formula, case, theory, remark, "Fermi level, counted upwards from the conduction band minimum, at which the ion takes two electrons and parts into a neutral O vacancy and a distant ion (charge +1) [eV]"
substitutional Cl on the O site in amorphous In-Ga-O (In:Ga = 1:1), O site originally coordinated by Ga (1.83 Å) and two In (2.09 and 2.10 Å), HISS, a learned potential made the glass; not checked against measurements; one site in one model; includes a lasting rearrangement of the glass, 0.57
Cl on O's site in amorphous Ga-Zn oxide (Ga:Zn = 1:1), "at an O site originally bonded to Ga at 1.84 Å, Ga at 1.86 Å, Zn at 1.94 Å", HISS, a learned potential made the glass; not checked against measurements; one site in one model; includes a lasting rearrangement of the glass, -0.20
F_O in amorphous In-Ga-Zn-O (In:Ga:Zn = 2:1:2), O site originally coordinated by Ga (1.90 Å) and two In (2.04 and 2.11 Å), DD-PBE0, a learned potential made the glass; not checked against measurements; one site in one model, 0.16
Cl occupying the oxygen site in a-In2O3, "O site, first-shell In at 2.05, 2.11, 2.20 and 2.23 Å in the undefected cell", HSE06, a learned potential made the glass; not checked against measurements; one site in one model, 0.64
F on O's site in amorphous In-Zn oxide (In:Zn = 1:3), "at an O site originally bonded to Zn at 1.98 Å, Zn at 2.03 Å, Zn at 2.04 Å, In at 2.06 Å", HISS, a learned potential made the glass; not checked against measurements; one site in one model, 0.62
substitutional F on the O site in amorphous In-Zn-O (In:Zn = 1:1), "nearest neighbors of the original O atom: Zn (1.95 Å), In (2.07 Å), Zn (2.08 Å), In (2.14 Å)", DD-PBE0, a learned potential made the glass; not checked against measurements; one site in one model, 0.31
F on O's site in amorphous Ga-Zn oxide (Ga:Zn = 1:5), "at an O site originally bonded to Zn at 1.88 Å, Zn at 1.90 Å, Ga at 1.98 Å", HSE06 (relaxed in HSE06), a learned potential made the glass; not checked against measurements; one site in one model, 0.40
F on O's site in amorphous In-Zn oxide (In:Zn = 1:2), "at an O site originally bonded to Zn at 1.92 Å, Zn at 1.99 Å, Zn at 2.06 Å, In at 2.28 Å", DD-PBE0, a learned potential made the glass; not checked against measurements; one site in one model; includes a lasting rearrangement of the glass, 0.59